Calculated properties

beta-Nb2C
functional: r2SCAN
colour CIELAB (L*): 78
colour CIELAB (a*): -1
colour CIELAB (b*): 4
colour CIELAB (C*): 4

BaPdZnAl (space group R3m)
functional: r2SCAN
quadrupole coupling size (Pd): 89.7 MHz
highest NQR line (Pd): 26.9 MHz
field gradient Vzz (Zn): 9.62 ×10²¹ V/m²
field gradient's asymmetry (Zn): 0.00
quadrupole coupling size (Zn): 28.4 MHz
highest NQR line (Zn): 8.52 MHz

La2O2(CO3) (space group C2/c, #15)
functional: r2SCAN shifted to the HSE06 gap
refractive index at long wavelengths: 1.86
electronic permittivity: 3.47
refractive index at 589 nm: 1.89
birefringence at long wavelengths: 0.038
birefringence at 589 nm: 0.038
Abbe number: 46

NaCuZnF6 (space group P-31c, #163)
functional: r2SCAN
mean Bader basin volume (Na): 8.4 Å³
mean Bader basin volume (Cu): 7.0 Å³
mean Bader basin volume (Zn): 8.7 Å³
mean Bader basin volume (F): 14.6 Å³

C32H22Cl2N2O4Pd (space group P-1, #2)
functional: r2SCAN+rVV10
electron density of states mass: 5.6 m_e
effective density of conduction states at 300 K: 3.3e+20 per cm³
distance to the next conduction band: 0.10 eV
hole mass: 13 m_e
hole density of states mass: 10 m_e
effective density of valence states at 300 K: 8.4e+20 per cm³

V4InC2S (space group P-6m2, #187)
functional: r2SCAN
resistivity times mean free path along worst axis: 24.6 ×10⁻¹⁶ Ω m²
spin polarisation of current: -1 %

Na2TlHgCl6 (space group R3, #146)
functional: r2SCAN+rVV10
field gradient Vzz (Tl): 2.07 ×10²¹ V/m²
field gradient's asymmetry (Tl): 0.01

YSc4Al2 (space group R-3m, #166)
functional: r2SCAN
reflectance (450 nm): 52 %
reflectance (550 nm): 55 %
reflectance (633 nm): 51 %
reflectance (650 nm): 50 %

Sr2PdCu3Ga4 (space group P-4m2, #115)
functional: r2SCAN
states at the Fermi level: 0.49 per eV per atom

LaSc2Pd4Zn (space group R-3m)
functional: r2SCAN
electrons per atom (filled shells, Pd 4d): 9.3
band centre from the Fermi level (filled shells, Pd 4d): -3.54 eV
electrons per atom (filled shells, Zn 3d): 10
band centre from the Fermi level (filled shells, Zn 3d): -7.43 eV

Zr2MnFe (space group P4/mmm)
functional: r2SCAN
permittivity at 633 nm (ε1): 0.55
permittivity at 633 nm (ε2): 14

Y3Pt4Ge4 (space group Immm, #71)
functional: r2SCAN
mean Bader basin volume (Y): 14.7 Å³
mean Bader basin volume (Pt): 22.0 Å³
mean Bader basin volume (Ge): 18.1 Å³